## pristine Cu2O(111), C atom (bonded to O and 2 C) of intact adsorbed hexafluoroacetylacetone (enol), at a coverage of 0.81/nm²
r2SCAN+rVV10 results
remark: another termination may be more stable; the surface is metastable, as it has a lower form; includes a rearrangement of the slab; at best metastable, as a reacted form is lower
bond distance R(C–O): 1.24 Å
C-C bond length (min): 1.44 Å
length of the longest carbon–carbon bond: 1.55 Å
Δz above the uppermost heavy atom of the adsorbate-free surface: 1.9 Å

## ordered Hf0.5Zr0.5O2 [No. 4], Re substitutional on Hf (Re(Hf)), ordered compound, μi set to the pure elements
HSE results
remark: an unsure finite-size correction; a hybrid suits this metal reservoir poorly; not checked against measurements
charge-state -5 formation energy (EF at the VB maximum): 31.79 eV

## gallium zinc oxide (amorphous, 2 Ga per 1 Zn), Zn atom (bonded to 4 O at 1.91 to 1.97 Å), defect-free quenched configuration #3
HSE06 on r2SCAN geometries results
remark: such values missed their lab check; a learned potential made the glass
nuclear quadrupole coupling constant C_Q of ⁶⁷Zn: 18.7 MHz

## the reaction CH3C(O)2CHC(CH3)O* → CH3C(O)2CHC(CH2)O* + H* on Ir(100)
harmonic transition-state theory on optB88-vdW//rev-vdW-DF2 results
remark: the same calculation in rev-vdW-DF2 missed its lab check on barriers
log10 of the forward rate coefficient in s⁻¹ at 200 °C: 9.3
log10 of the forward rate coefficient in s⁻¹ at 300 °C: 10.0
log10 of the forward rate coefficient in s⁻¹ at 400 °C: 10.5
log10 kb (s⁻¹ per site, unit coverages) at 300 °C: 3.5

## neutral aqueous hydrolysis of SiF3–OSi(OH)3 (a cluster mimicking SiO2) at the Si–O bond, microsolvated by 4 additional waters, in pure water, associative channel
r2SCAN-D4/SMD//B3LYP-D4 results
remark: this method missed its lab check
relative Gibbs energy of the pre-reactive complex (25 °C, separated reactants as zero): 3.7 kJ/mol
ΔG(INT1, adduct) at 25 °C relative to separated reactants: -1.6 kJ/mol
ΔG of TS2 vs. separated reactants (H transfer, 25 °C): -4.3 kJ/mol
relative free energy at 25 °C of the adduct formed as the second intermediate, with the sum of the isolated reactants set to zero: -8.6 kJ/mol
Gibbs free energy of TS3 (H transfer) relative to the separated reactants at 25 °C: 14.2 kJ/mol
G_rel of the 3rd intermediate (adduct, T = 25 °C, zero at isolated reactants): 11.9 kJ/mol

## ScCp2Cl adsorbed on Al/Sc-terminated Al3Sc(111) precovered with 5.4 C2H5 per nm², surface cell area 2.03 nm²
RPBE//rev-vdW-DF2 results
remark: the same calculation in rev-vdW-DF2 missed its lab check on clean surfaces
adsorption energy E_ads (negative = bound): 0.48 eV

## the reaction Al(CH3)Cl* → AlCl* + CH3* on Al-terminated Al3Ta(110) precovered with 9.3 C per nm², 1.4 nm² cell
harmonic transition-state theory on r2SCAN+rVV10//rev-vdW-DF2 results
remark: the same calculation in rev-vdW-DF2 missed its lab check on clean surfaces' barriers; the surface itself rearranges; the layer rearranges into a higher form than its reference, and a lower one may exist; an adsorbed state may be short-lived; the layer has a lower arrangement that the search missed; the search may have missed a lower arrangement of the layer; may include a further rebuilding of the surface; only an estimate, as no saddle converged; may be too fast, as any rise to the separated fragments isn't counted
log10 of the forward rate coefficient in s⁻¹ at 200 °C: 9.7
log10 of the forward rate coefficient in s⁻¹ at 300 °C: 10.2
log10 of the forward rate coefficient in s⁻¹ at 400 °C: 10.5

## α-SnO [No. 129], H interstitial next to a H interstitial (H(i)–H(i)), charge 0, C4v symmetry, local vibrational mode: the highest of 3, mainly a stretch of H-H
HSE06 at r2SCAN's lattice results
harmonic wavenumber: 4119 1/cm

## monoclinic HfO2 [No. 14], Y substitutional on Hf next to a Li interstitial (Y(Hf)–Li(i)), charge -1, spin 1/2, about C1 symmetry, nucleus: Y with 7 O at 2.16 to 2.33 Å, part of the defect, 3.51 Å from the atom with the most spin
PBEsol on HSE06 geometries results
remark: hardly checked against measurements for such a metal; this charge is never the stable one; the isotropic part lacks core polarization
isotropic HFCC of ⁸⁹Y: -0.16 MHz
axial component b of the ⁸⁹Y hyperfine tensor (where A∥ = a + 2b): -0.09 MHz

## gaseous NiF(iPr-amd), name: (N,N'-diisopropylacetamidinato)fluoronickel
ωB97M-V//ωB97X-D3(BJ) results
remark: not checked against measurements
vertical IE: 7.87 eV
AEA: 1.14 eV
anion VDE: 1.41 eV

## β-ZrF4(100) decorated with a single ZrF4 unit, reaction Zr* + 4 F* + SiBr4(g) → ZrF3Br(g) + SiFBr3(g) at the added Zr atom (originally bonded to 6 F), 1.54 nm² surface cell
ωB97M-V//r2SCAN+rVV10 results
remark: r2SCAN+rVV10 missed its lab check on which materials etch
energy change of the overall reaction per etched atom: 1.72 eV

## hydroxylated α-cristobalite SiO2(101) (single silanols, 4.9 OH/nm²), loss peak (mostly the O-H stretch of weakly hydrogen-bonded OH bonded to Si; the higher in wavenumber of 2 such) in the infrared difference spectrum (after less before, reacting groups only, field normal to the surface, 20 cm-1 line width) of the step O-MoOCl3* + H → O-MoOCl2* + HCl (earlier: MoOCl4 binds at O-H and loses Cl as HCl), cell area 1.6 nm²
r2SCAN+rVV10 results
remark: not checked against measurements; the product may have lower forms
IR int. loss (normalized per cell, height-matched single line): 66 km/mol

## amorphous In-Ga-Zn oxide (In:Ga:Zn = 3:1:2), Zn atom (bonded to 4 O; 3.56 Å from the defect) at an O vacancy (charge 0; the missing O was bonded to 1 In and 2 Zn; nearest metals Zn at 1.7 Å, Zn at 1.8 Å, In at 1.8 Å, In at 3.2 Å and Ga at 3.5 Å)
r²SCAN results
remark: not checked against measurements; a learned potential made the glass; with the core hole its sign may differ
initial-state Zn 1s core-level binding energy shift relative to the Zn average in the defect-free film: 0.07 eV
initial-state ΔBE(Zn 1s) vs. the same atom without the defect: 0.03 eV

## polar Pca2₁ phase of Hf0.5Zr0.5O2 with 3.12 cat.% Ge and 3.12 cat.% Ti, zero pressure, single Hf15Zr15GeTiO64 SQS realization, uniform (no nucleation or domain walls) switching through the tetragonal phase
r2SCAN+rVV10 results
remark: this method missed its lab check; real films switch at far lower fields
theoretical intrinsic coercivity from the steepest slope of the polarization-reversal path, forward: 9.1 MV/cm
intrinsic coercive field from the maximum slope of the switching path, backward: 11.5 MV/cm

## near-interfacial C-on-O defect (H added) in Al2O3 (amorphous) on In2O3(001) (bixbyite), in the bixbyite In2O3 region, d = 2.5 Å from interface 1
r²SCAN results
remark: one site in one model; includes a wider rearrangement of the stack; the passivant doesn't stay bonded at the defect; its depth differs with its charge; not checked against measurements
binding energy with respect to atomic H (positive = exothermic binding), q = +4 → +4: 1.90 eV
binding energy with respect to atomic H (positive = exothermic binding), q = +3 → +3: 3.98 eV

## amorphous multicomponent oxide with In, Ga and Zn cations in a mole ratio of 1:3:6, Zn atom (bonded to 4 O; 3.82 Å from the defect) at interstitial H (charge +1; as a hydroxyl; nearest metals Ga at 2.2 Å, Zn at 2.3 Å, Zn at 2.3 Å, Zn at 2.7 Å and Zn at 2.8 Å)
r²SCAN results
remark: not checked against measurements; a learned potential made the glass; includes a lasting rearrangement of the glass; without the cell's charged background, about 0.2 eV higher per unit of positive charge; with the core hole its sign may differ
initial-state Zn 1s core-level binding energy shift relative to the Zn average in the defect-free film: 0.12 eV
initial-state ΔBE(Zn 1s) vs. the same atom without the defect: 0.36 eV

## interstitial hydrogen in amorphous indium gallium oxide (In:Ga = 2:1), model 2 (180 atoms/cell)
HISS + transition-state theory with r2SCAN prefactors results
remark: a learned potential made the glass; the activation energy is too high, to judge by measurements
log D0 (base 10, D0 in cm²/s) from the Arrhenius relation D = D0 exp(-Ea/kT), q = +1, 100 to 400 °C: -1.5

## amorphous multicomponent oxide with In, Ga and Zn cations in a mole ratio of 1:1:2, O atom (neighbours Zn at 1.91 Å (which has 4 O), Zn at 1.93 Å (4 O), In at 2.06 Å (5 O)), defect-free quenched configuration #7
LAK ΔSCF on r2SCAN geometries results
remark: not checked against measurements; a learned potential made the glass
O 1s BE shift vs. mean O BE of the defect-free film: -0.38 eV

## initially clean Ta(110) after adsorption of 13.0 O atoms per nm², reaction 1/2 O2(g) → O(surface), 0.92 nm² surface cell
rev-vdW-DF2//r2SCAN+rVV10 results
remark: r2SCAN+rVV10 missed its lab check
average ΔE of reaction over the coverage range from zero to the present coverage: -4.69 eV
coverage-averaged reaction energy, 9.8 nm⁻² → this coverage: -4.13 eV

## indium zinc oxide (amorphous, 1 In per 2 Zn), In atom (bonded to 5 O at 2.13 to 2.20 Å), defect-free quenched configuration #6
r²SCAN results
remark: such values missed their lab check, which had only other elements; a learned potential made the glass
QCC C_Q for In-115: 248 MHz
asymmetry parameter η of the electric field gradient tensor: 0.45

## Si [No. 227], substitutional Se on the Si site at the 90° Shockley partial dislocation, Burgers vector 1/6⟨112⟩, line along ⟨110⟩, glide plane (111), core structure: glide set, with the double-period reconstruction, one defect per 15.4 Å of line
HSE06 on r2SCAN geometries results
remark: the same calculation in r2SCAN missed its lab check
defect–dislocation interaction energy, attraction counted as positive, Fermi energy 0.09 eV above the valence band edge: 0.34 eV
defect–dislocation interaction energy, attraction counted as positive, Fermi energy 0.97 eV above the valence band edge: 1.19 eV

## OH-terminated β-Ga2O3(010) with 5.8 terminal OH/nm² plus 5.8 bridging OH/nm², reaction O-InMe(dmp)* + H2O → O-In(OH)(dmp)* + CH4 (co-reactant's ligand exchange; following O-H* + InMe2(dmp) → O-InMe(dmp)* + CH4; the grafted In is bonded to two OH of the surface; dmp = 3-dimethylaminopropyl), 1.37 nm² surface cell
transition-state theory on ωB97M-V//r2SCAN+rVV10 results
remark: r2SCAN+rVV10 missed its lab check on barriers; a higher saddle may lie on the way; the barrier may be largely the molecule's release from another site
log₁₀ of the first-order rate constant for reaction from the adsorbed state, in s⁻¹, at 300 °C: -0.5
log₁₀ of the first-order rate constant for reaction from the adsorbed state, in s⁻¹, at 400 °C: 1.4

## gas-phase protolysis Cu(P(CH3)3)(acac) + HI → Cu(P(CH3)3)I + Hacac, Hacac: acetylacetone (enol), acac: acetylacetonate
ωB97M-V//ωB97X-D3(BJ) results
remark: this method missed its lab check on transition metals' reaction enthalpies
enthalpy change of the reaction at 298 K: -75.1 kJ/mol
ΔGr at 1 bar and 100 °C: -81.3 kJ/mol
ΔGr at 1 bar and 200 °C: -83.2 kJ/mol
ΔGr at 1 bar and 300 °C: -85.0 kJ/mol
ΔGr at 1 bar and 400 °C: -86.7 kJ/mol

## Ruddlesden–Popper (RP) compound Sr3Ti2O7, (001) film, -0.5% epitaxial strain, I4/mmm phase, ideal RP cell axes, a ≤ b
GGA-PBEsol results
remark: the same calculation in r2SCAN+rVV10 missed its lab check; r2SCAN+rVV10 missed a lab check of how strain shifts anatase's soft mode
relative contribution of the soft mode to the lattice dielectric constant along a: 0.22
b-axis soft-mode contribution normalized to the b-axis ionic dielectric constant: 0.22